Computed values

- α-Al2O3 in R-3c, Pd migration by the interstitial mechanism, path: the lowest for long-range travel, charge +2: HSE06 hybrid DFT (remark: a change of spin could lower the barrier; the supercell may bias an open shell's anisotropy; not checked against measurements) lowest principal component of the activation elastic dipole tensor, transition state minus the orientation average of the ground state (positive if the crystal expands) -3.6 eV, second-largest eigenvalue of the migration dipole tensor P_sad − ⟨Pgs⟩, ground state averaged over its orientations, positive sign for dilation 7.6 eV, highest principal value of the activation elastic dipole tensor (saddle point minus orientation-averaged ground state, positive for expansion) 17.4 eV